Within r2SCAN+rVV10, C11H8Br2N4 in Cc is found to have an electron effective mass of 7.50 m_e. Within r²SCAN, Ba6PoO8 in Fm-3m is found to have an electron effective mass of 0.73 m_e. Within r2SCAN+U+rVV10, YMnCl6 in #5 is found to have an electron effective mass of 3.20 m_e. Sr2CuF8 in #2 was studied in r²SCAN, where its electron effective mass equals 11.00 m_e. Within r2SCAN+U, Ca2VO4 in #55 is found to have an electron effective mass of 9.40 m_e. C15H14O3 in #7 was studied in r2SCAN+rVV10, where its electron effective mass equals 23.00 m_e. Within r²SCAN, CaCuGe2O6 in P21/c is found to have an electron effective mass of 42.00 m_e. KMn6(P3O10)(P2O7)2 in P21/m was studied in r2SCAN+U, where its electron effective mass equals 0.49 m_e. Within r²SCAN, uranyl dibromide in #62 is found to have an electron effective mass of 28.00 m_e. Within r²SCAN, Zr3Ni4Bi2Sb2 in I-42m is found to have an electron effective mass of 0.85 m_e. Within r²SCAN, KB5O7(OH)2 in P21/c is found to have an electron effective mass of 0.59 m_e. VAsO4 in P21/c was studied in r²SCAN, where its electron effective mass equals 21.00 m_e. NaGa2I3 in #139 was studied in r2SCAN+rVV10, where its electron effective mass equals 0.35 m_e. Within r2SCAN+rVV10, RbTl2PbBr5 in #71 is found to have an electron effective mass of 0.35 m_e. Within r²SCAN, La2MoO6 in #142 is found to have an electron effective mass of 3.20 m_e. Within r2SCAN+rVV10, C22H36N4O8 in #2 is found to have an electron effective mass of 5.80 m_e.